Computed values

Formula & Space group & System & Functional & Remark & Computed bandgap [eV] \\
\hline
PuIn2 & Cmmm & +0.75% biaxial strain in the (100) plane & r²SCAN & not the ground state; doubtful: it relaxed to a cell whose proportions differ from the given one's by over 8% & 0.00 \\